Simulation summary

ωB97X-D3(BJ) predicts that gaseous GaH2Cl (name: chlorodihydridogallium) has a Ga-H distance (center to ligand) of 1.552 Å, a Ga-Cl distance of 2.145 Å, a Cl-Ga-H angle of 115 degrees and a H-Ga-H angle of 129 degrees.